Simulation summary

| Formula | Space group | System | Functional | Remark | Result |
|---|---|---|---|---|---|
| (benzene)(1,3-cyclohexadiene)ruthenium adsorbed on β-Si3N4(0001) with 6.0 NH2 and 6.0 NH per nm² | - | coverage 0.67 per nm², intact | HSE06-D3//r2SCAN+rVV10 | not checked against measurements | E_ads (negative for stable adsorption) -0.73 eV |
| F-43m phase of SiGe with Ga-for-Ge substitution at 6.25% of the Ge positions (doping level 1.5×10²¹ cm⁻³) | - | atomically ordered alloy, neutral dopants on a regular lattice, r2SCAN cell of the dopant-free crystal, SOC off | r²SCAN | not checked against measurements | energy of the VBM above the Fermi level for the undoped host at the same hole concentration, assuming rigid bands 0.451 eV; density of states at the Fermi energy for a rigid-band model of the pristine host with equal hole density 5.5e+21 per eV per cm³ |
| hexagonal GaPdHf | P-62c | crystal structure from r2SCAN | HSE06 + Boltzmann transport with a constant mean free path | the same calculation in r2SCAN missed its lab check; so anisotropic that a polycrystal's value can lie far from the mean | apparent carrier density 1/(e·abs(⟨RH⟩)) at 295 K 0.418 ×10²² cm⁻³; Hall mobility per nanometre of carrier mean free path (T = 295 K) 3.30 cm²/(V s) |
| amorphous InGaZnO4 with 6.9 OH per nm² | - | N atom (bonded to 2 C, and to Zn of the surface) of intact adsorbed pyridine, coverage 0.86 per nm² | HSE06 ΔSCF on r2SCAN+rVV10 geometries | its lab check passed, but had no case like this; one small patch, and a learned potential made the glass; the surface is metastable, as it has a lower form; a bond of the surface opens | EB(N 1s) (adsorbate-free surface E_vac = 0, calibrated to one experimental line) 404.77 eV |
| aqueous cleavage of the Si-H bond of Si(OSiH3)2(SiH3)-H (a cluster model of silicon's native oxide) by F⁻ | - | 3 additional explicit H₂O, etchant at 1 mol L⁻¹, associative reaction path | DLPNO-CCSD(T)/CBS//B3LYP-D4 plus ωB97M-V/SMD solvation | this method missed its lab check | overall free-energy barrier ΔG‡ (25 °C, largest climb from the reactants or any earlier minimum) 83.2 kJ mol⁻¹; log10 of the per-bond transition state theory rate in s⁻¹ at 25 °C in 1 M etchant -1.8 |
| shorted MIM structure with titanium-terminated TiN(111) plates and a (100)-oriented P42/nmc ZrO2 dielectric | - | 8 cation planes thick, clamped to the polar phase's lattice, pseudocubic indices, fourfold axis in the plane along the polar phase's long axis, rock-salt TiN strained to fit the film, abrupt single-domain model | PBEsol with a finer k-mesh on r2SCAN+rVV10 geometries | the same calculation in HSE06 missed its lab check; a band edge is near the Fermi level in r2SCAN+rVV10, so carriers may spill into the film | conduction band offset from the electrode Fermi level, mean of both interfaces 0.18 eV; ΦBp (mean of top and bottom interfaces) 3.87 eV |
| breakdown of CCHCHCHCH(C)O already adsorbed on ruthenium (10-11) into CHCHCHC* and CCHO* | - | - | rev-vdW-DF2 | this method missed its lab check | transition-state energy relative to the adsorbed reactant 0.41 eV |
| interstitial O in a non-crystalline In-Ga-Zn mixed oxide (In:Ga:Zn = 1:1:4 by moles of metal) | - | charge state -1, bond lengths O–Zn 1.96 and 2.08 Å, O–In 2.15 Å | r²SCAN | a learned potential made the glass | net charge on that O (Bader partitioning) -0.98 e |
| amorphous mixed oxide of indium, gallium and zinc in the atomic proportions 2:1:1 | - | In atom (neighbours O at 2.12, 2.13, 2.17, 2.17 and 2.32 Å; nearest metal Zn at 2.97 Å; 2.09 Å from the defect) with the most spin in its sphere at an O vacancy (charge +1; the missing O was bonded to 3 In and 1 Zn; nearest metals In at 2.1 Å, Zn at 2.2 Å, In at 2.3 Å, In at 2.5 Å and Ga at 3.3 Å) | HSE06 on r2SCAN geometries | a learned potential made the glass; it may ionize in a larger cell; this form is never the stable one in HSE06 | s-channel spin population in the atom's projector augmented-wave sphere 0.060 electrons; p-orbital spin population in the atom's PAW sphere 0.036 electrons; d-orbital spin population in the atom's PAW sphere 0.008 electrons |
| a-HfO2 (6.7 OH/nm²) | - | reaction C3H9Si* + H2O → C3H10OSi + H* at a full inhibitor layer of (dimethylamino)trimethylsilane (bound by SiMe3(NMe2) + H* → SiC3H9* + C2H7N; 2.5 per nm²), 1.19 nm² supercell | optB88-vdW//r2SCAN+rVV10 | r2SCAN+rVV10 missed its lab check on layers' densities and losses; one patch of a glass that a learned potential made | reaction energy to the adsorbed products, relative to the separated reactants -0.31 eV; ΔEr for non-interacting reactants going to non-interacting products 0.56 eV; by-product desorption energy 0.86 eV |
| model Mo native-oxide surface (amorphous MoO3, 4.1 OH sites/nm²) with respect to amorphous SiO2 (4.1 OH sites/nm²) | - | initial uptake of tricarbonyl(trimethylenemethane)ruthenium after the inhibitor (dimethylamino)trimethylsilane (100 Pa; a full layer wherever it stays), precursor pressure at the surface 10 Pa | transition-state theory on r2SCAN+rVV10 (no better than guessing on published processes) | this method missed its lab check on sticking probabilities; first steps on ideal surfaces, not a film's selectivity; one patch of a glass that a learned potential made; the limits are for a further step that takes 1 s or no time; the reference surface relaxed to a lower form; the slab has a lower form; this approach missed its lab check on selectivity; uptake on SiO2 is rough; uptake on oxidised Mo is rough | lower-bound estimate of the decadic logarithm of the uptake-rate ratio of oxidised Mo to SiO2 at 150 °C 16.3; upper limit of log10 of the uptake rate on oxidized Mo over that on SiO2 at 150 °C 19.9 |
| a-Al2O3 (7.2 OH/nm²) | - | reaction O-H* + MoOCl4 → O-MoOCl3* + HCl at a full inhibitor layer of ethanol (bound by EtOH + OH* → C2H5O* + H2O; 5.4 per nm²), 1.11 nm² supercell | HSE06-D3(BJ)//r2SCAN+rVV10 | not checked against measurements; one patch of a glass that a learned potential made; the slab has a lower form | reaction energy to the adsorbed products, relative to the separated reactants -0.82 eV |